With DFT-r2SCAN, we obtain for Zn_Ni (next to 8 Fe and 4 Pt) in Fe₄CoPtNi₂ in P4/mmm, #123 (1/8 substitution) (remark: doubtful: it includes the strain energy of another functional's geometry) a ΔE_sub of -0.01 eV.